According to PBEsol, AcCsSeTe in R3m has a hole eff. mass (directional harmonic avg.) of 0.515 m0. According to PBEsol, Ba4TeO3 in Pm-3m has a hole eff. mass (directional harmonic avg.) of 0.442 m0, a Hill shear modulus of 28.76 GPa, a Hill Young's modulus E_H of 72.27 GPa, a maximum zone-centre phonon frequency ω_max of the modelled cell of 222.1 cm-1, a Poisson's ratio (Voigt–Reuss–Hill average) of 0.256 and a speed of sound (longitudinal, polycrystalline) of 4.026 km s⁻¹. According to LDA, BiLiTe2 in R-3m has a hole eff. mass (directional harmonic avg.) of 0.591 m0, a Hill shear modulus of 22.33 GPa, a Hill Young's modulus E_H of 55.90 GPa, an elastic constant C11 of 71.39 GPa and an elastic constant C12 of 21.68 GPa. According to vdW-DF2, Ta2CaO6 in C2/m (remark: doubtful) has a hole eff. mass (directional harmonic avg.) of 1.702 m0. At the PBEsol level, LiK2Sb in R3m (remark: doubtful) shows a hole eff. mass (directional harmonic avg.) of 0.342 m0. At the vdW-DF3-opt1 level, CdCu2GeS4 in I-42m (remark: doubtful: the gap is so narrow that the bands may be inverted) shows a hole eff. mass (directional harmonic avg.) of 0.172 m0. At the r2SCAN level, Al6As5Sb in P3m1 shows a hole eff. mass (directional harmonic avg.) of 0.298 m0. According to mTASK, ScInAg2O4 in P-3m1 (remark: doubtful) has a hole eff. mass (directional harmonic avg.) of 0.792 m0. According to LDA, SnPbK2Cl6 in R3 has a hole eff. mass (directional harmonic avg.) of 0.563 m0. At the r2SCAN+D4 level, Sr2Ba2AsSbBr2 in P2/m (remark: doubtful) shows a hole eff. mass (directional harmonic avg.) of 0.695 m0. According to mBEEF, Hf5GeN8 in R-3m has a hole eff. mass (directional harmonic avg.) of 0.619 m0 and an energy relative to the composition-weighted average of Ge3N4 and Hf3N4 in their Fd-3m forms of 100.2 meV/atom. At the r2SCAN level, PtSr3O4 in I4/mmm (remark: doubtful) shows a hole eff. mass (directional harmonic avg.) of 2.273 m0.